Simulation summary

bare C54-TiSi2(001), surface Ti atom (bonded to 6 Si, and to O of the adsorbate; 0.2 Å below the adsorbate-free surface's top heavy atom) beside reacted O2 (split into 2 × O (on Si and Ti)), coverage 0.64 per nm²
functional: r²SCAN+rVV10
remark: the thin slab distorts; the surface is metastable, as it has a lower form; other products may be lower
shortest bond length Ti-Si: 2.49 Å
longest bond length Ti-Si: 2.74 Å
bond length Ti-O (to the adsorbate): 2.08 Å